Computed values

According to HSE06, La2O9Si3 (space group C2/c, No. 15) has an enthalpy of formation of -3.2 eV atom⁻¹.
At the r2SCAN+rVV10 level, MnPt7 (space group Fm-3m, No. 225) shows an enthalpy of formation of -0.3 eV atom⁻¹.
According to r²SCAN, CaMnO4Sr (space group I4mm, No. 107) has an enthalpy of formation of -2.8 eV atom⁻¹.
At the r2SCAN+rVV10 level, GaSe3Si (space group R-3, No. 148) shows an enthalpy of formation of -0.5 eV atom⁻¹.
At the r2SCAN+rVV10 level, AsSiTe2Zr2 (space group P-4m2, No. 115) shows an enthalpy of formation of -1.0 eV atom⁻¹.
According to r2SCAN+rVV10, CuGaSr (space group P213, No. 198) has an enthalpy of formation of -0.3 eV atom⁻¹.
At the HSE06 level, Au2Ca3Mg2P4 (space group P-3m1, No. 164) shows an enthalpy of formation of -1.0 eV atom⁻¹.
According to r²SCAN, Ba2CaWO6 (space group Fm-3m) has an enthalpy of formation of -3.1 eV atom⁻¹.
According to r2SCAN+rVV10, SSc4Se3 (space group Cmmm, No. 65) has an enthalpy of formation of -1.9 eV atom⁻¹.
According to r²SCAN, Cu2PrPt3 (space group P6/mmm, No. 191) has an enthalpy of formation of -0.7 eV atom⁻¹.
According to r²SCAN, GaNbO4 (space group Cmmm) has an enthalpy of formation of -2.5 eV atom⁻¹.
According to HSE06, CoO5RuSr (space group C2/c, No. 15) has an enthalpy of formation of -1.6 eV atom⁻¹.